DFT results

Q: What does PET-OMAD-S (machine-learned potential) give for rhombohedral Sn4PbS3Te2 (space group R3m)?
A: The volume is 26.8 Å³/atom.

Task: estimate the PET-OMAD-S (machine-learned potential) result for orthorhombic TiW (space group Cmmm).
Answer: volume 15.6 Å³/atom